Calculated properties

Al$_2$SnC in R$\bar{3}$m by HSE06 hybrid DFT (remark: doubtful: it includes the strain energy of another functional's geometry) -> ΔH$_f$ 0.03 eV per atom
Ca2CdO3 in P-3m1, on the lattice of Ca2MgO3 by DD-PBE0 -> theoretical VBM–CBM gap 5.02 eV
chalcopyrite CuAlS2 in I-42d, +4.5% shear strain between [100] and [001] by sX-LDA -> theoretical minimum vertical band gap 3.168 eV [experimental value: unstrained CuAlS2 (chalcopyrite, I-42d): band gap 3.49 eV]
HgPbCs$_2$Cl$_6$ in Fm$\bar{3}$m by DFT (PBEsol) -> ΔH$_f$ -1.42 eV per atom
Be$_5$Hg$_3$S$_7$Se in P3m1 by BEEF-vdW -> directionally averaged hole effective mass (harmonic mean) 0.611 m₀
Nb$_2$ZrCaO$_8$ in I$\bar{4}$m2 by AM05 -> mean atomic volume 13.8 Å³/atom
Cs$_2$TeCl$_4$Br$_2$ in I4/mmm by DFT (PBEsol) -> directionally averaged hole effective mass (harmonic mean) 1.454 m₀, polycrystalline shear modulus in the Voigt-Reuss-Hill approximation 6.23 GPa, E$_{VRH}$ 15.75 GPa, C$_{11}$ 20.09 GPa, C$_{12}$ 5.46 GPa
ZnCo$_4$Sc$_3$ in R$\bar{3}$m by r2SCAN meta-GGA -> density of states within about 0.2 eV of the Fermi energy 0.482 states/eV per atom
zirconium ditelluride in P6$_3$mc, +1.2% axial strain in the [11$\bar{2}$0] direction by r2SCAN+rVV10 -> density of states within about 0.2 eV of the Fermi energy 0.245 states/eV per atom
LiYBaTe$_3$ in P2$_1$/m by r2SCAN meta-GGA -> mean atomic volume 34.1 Å³/atom
Ni4ZnO8 in R-3m by r2SCAN meta-GGA -> unit cell dimension a 5.654 Å, unit-cell parameter c 14.78 Å, ρ 5.212 g/cm3, mean nearest-neighbour (NN) spacing 1.901 Å
MoTa$_2$Ti in P4$_2$/mmc by r2SCAN meta-GGA -> theoretical VBM–CBM gap 0.00 eV
NbHfO4 in I-4m2, No. 119 by r2SCAN meta-GGA -> theoretical VBM–CBM gap 0.00 eV
LiNbIrTl in F-43m by HSE06 hybrid DFT -> mean atomic volume 16.0 Å³/atom
thiourea (CH$_4$N$_2$S) in Pnma, +2.4% axial strain in the [001] direction by r2SCAN+D3(BJ) -> theoretical minimum vertical band gap 3.726 eV
WCr$_3$B$_4$ in Pc, biaxially strained by +1.2% in the (001) plane by PET-OMAD-S (machine-learned potential) -> mean atomic volume 8.9 Å³/atom